- Ta3SnC(010) slab (space group Cmcm, #63): r²SCAN workfunction 4.26 eV